Computed values

We ran r²SCAN on Au1 Cl1 Cs2 I2 Rb2 (P2/m) (remark: doubtful) and found that its electron effective mass m* is 0.70 m₀.

We ran GGA-PBEsol on Ca1 Cl6 Na2 Pb1 (R3) and found that its bulk modulus K is 25 GPa.

As measured, Zn2SiO4 (willemite, R-3) has a band gap of 5.4 eV. When zinc silicate (Zn$_2$SiO$_4$) (I-42m) is calculated with AM05+U, the calculated direct gap E$_g$,dir is 4.118 eV.

When ordered In$_{0.5}$Al$_{0.5}$P$_{0.75}$As$_{0.25}$ (R3m) (+1.5% biaxial strain in the (0001) plane) is calculated with HSE, the volume per atom is 24.1 A^3/atom.

When Bi2 Cd1 Ge1 (I-42d) (on the lattice of CdPbBi2) is calculated with PET-OMAD-S (machine-learned potential) (remark: without LO-TO splitting), the highest phonon wavenumber at q = 0 (without LO–TO splitting) is 153 cm-1.

We ran optB88-vdW on SnSi7C8 (P-4m2) and found that its calculated bandgap energy is 1.21 eV.

We ran PET-MAD-S 1.6 (machine-learned potential) on ordered Mg$_{0.4}$Zn$_{0.6}$S$_{0.4}$Te$_{0.6}$ (R3m) and found that its lowest optical phonon frequency at Γ (imaginary shown as negative) is 28.79 cm-1, its lattice thermal conductivity (κ$_{xx}$ + κ$_{yy}$ + κ$_{zz}$)/3 at 300 K is 6.481 W/(m K), its κ$_L$ (⊥ c, 300 K) is 7.496 W/(m K) and its average lattice thermal conductivity of the isotopically pure crystal at 300 K is 6.666 W/(m K).

When Cu1 Mg1 Sc2 (P4/mmm) is calculated with GGA-PBEsol, the out-of-plane (c-axis) ρλ product is 13.98 10⁻¹⁶ Ω m², the Voigt-Reuss-Hill Poisson ratio ν$_{VRH}$ is 0.286, the longitudinal sound speed in the polycrystalline material is 5.318 km/s, the polycrystalline transverse sound velocity is 2.914 km/s and the elastic-constant Debye temperature T$_D$ is 357.4 K.

When As1 Ni3 Zn2 (R-3m) is calculated with r²SCAN, the E$_{form}$ is -0.16 eV/atom.

In the lab, unstrained Mo3Pt (A15, Pm-3n) shows a band gap of 0 eV (a metal, no gap). We ran LDA on Mo3Pt (Pm-3n) (on the lattice of Nb3Pt) and found that its calculated bandgap energy is 0.00 eV.

When V3Mo3Al2C4 (P-3m1) is calculated with PET-OMat-S (machine-learned potential), the E$_{form}$ is -0.33 eV/atom.

When LiFeO2 (P2/c) is calculated with r2SCANh, the net spin moment is 0.00 μB per atom.

We ran r²SCAN on Ag1 Cu1 Pd1 (P3m1) and found that its ρλ perpendicular to the c-axis is 8.536 10⁻¹⁶ Ω m² and its out-of-plane (c-axis) ρλ product is 12.59 10⁻¹⁶ Ω m².

We ran GGA-PBEsol on Al1 Br6 Cs2 Na1 (Fm-3m) and found that its volume per atom is 31.5 A^3/atom.

We ran WC on Au3 Ge1 Sr2 (R-3m) (-0.75% biaxial strain in the (0001) plane) and found that its calculated bandgap energy is 0.00 eV.

When Ba1 Cu1 F4 (P4/mbm) is calculated with SevenNet-l3i5 (machine-learned potential) (remark: without LO-TO splitting), the highest phonon wavenumber at q = 0 (without LO–TO splitting) is 472 cm-1.